DFT results

## layered hexagonal (held flat) ZnO with Be on 25% of the cation sites, clamped to the wurtzite phase's (0001) plane at +1% biaxial strain, one quasi-random Zn36Be12O48 cell
r2SCAN+rVV10 results
remark: not checked against measurements
lattice constant a: 3.120 Å
unit-cell dimension along the c axis: 4.882 Å

## perovskite SrZrO3 with 2 Nb for Zr and 1 Sr vacancy in 8 formula units, lowest arrangement found, stress-free, space group P1, pseudocubic axes a ≤ b ≤ c
DFT (PBEsol) results
remark: not checked against measurements
a: 4.048 Å
cell length b: 4.055 Å
length of lattice vector c: 4.069 Å
cell volume divided by the number of formula units: 66.79 Å³
average cation–anion–cation bond angle between linked octahedra: 158.7 degrees
maximum angular distortion of the unit cell from 90°: 0.3 degrees